Simulation summary

DFT-r2SCAN gives MgTi5Ga3 in P63/mcm a D(EF) of 0.74 per eV per atom.